Compound & Symmetry & Theory & Remark & Result \\
\hline
BaBeSi & Pnma & DFT (PBEsol) & without LO-TO splitting & highest phonon wavenumber at q = 0 (without LO–TO splitting) 550 cm^-1 \\
PbGe$_3$Si$_6$ & Imm2 & HSE06 hybrid DFT & - & calculated energy gap 0.3 eV \\
In2Al2As3N & Amm2 & DFT (PBEsol) & - & calculated energy gap 0.0 eV \\
WTiSiC$_3$ & P3m1 & LDA (VWN) & - & calculated energy gap 0.0 eV \\